Calculated properties

formula & space group & measured & method & remark & computed band-gap energy [eV] \\
\hline
Cs2Tl2Te2Se & C2/m & - & HSE06 & - & 0.0 \\
thallium erbium iodide Tl₃ErI₆ & No. 5 & - & HSE06 & 4f levels left out & 3.2 \\
palladium platinum telluride PdPt₄Te₈ & No. 166 & - & HSE06 & - & 0.0 \\
rubidium europium fluoride RbEu₄F₁₀ & No. 139 & - & HSE06 & - & 0.0 \\
indium titanium tantalum sulfide In₂TiTa₂S₆ & No. 12 & - & HSE06 & - & 0.0 \\
Ca₆Bi₂PS & No. 14 & - & HSE06 & - & 0.0 \\
Sr₂NCl & No. 166 & - & HSE06 & - & 2.9 \\
cesium manganese oxide Cs₂MnO₄ & No. 62 & - & HSE06 & - & 2.0 \\
potassium iron chromium fluoride KFeCrF₆ & No. 15 & - & HSE06 & - & 3.5 \\
zincblende BeS & - & band gap 5.5 eV & GW (G0W0 from r2SCAN) & - & 4.9 \\
OsOF4 & P212121 & - & HSE06 & - & 2.5 \\
C₉H₆CrO₃ & No. 11 & - & HSE06 & - & 4.2 \\
Na₅Nd₄Si₄O₁₆F & No. 82 & - & HSE06 & 4f levels left out & 6.3 \\
potassium sodium neptunium bromide KNaNpBr₆ & No. 163 & - & HSE06 & - & 3.1 \\
BaSb₂Xe₅F₂₂ & No. 69 & - & HSE06 & - & 4.7 \\
vanadium cobalt antimonide V₄Co₅Sb₅ & No. 82 & - & HSE06 & - & 1.3 \\
C₂H₄O₂ & No. 33 & - & HSE06 & - & 7.1 \\
ZnAl₃ intermetallic & No. 166 & - & r2SCAN & - & 0.0 \\
Mg₂SbN & No. 194 & - & HSE06 & - & 0.0 \\
HfFeIrAl intermetallic & No. 216 & - & HSE06 & - & 1.5 \\
tin selenide Sn₂Se₃ & No. 62 & - & HSE06 & - & 0.7 \\
Cs₂ZnP₂Se₆ & No. 2 & - & HSE06 & - & 2.9 \\
NaCuHfSe₂S & No. 63 & - & HSE06 & - & 1.2 \\
sodium barium bromide Na₆BaBr₈ & No. 225 & - & r2SCAN+rVV10 & - & 4.8 \\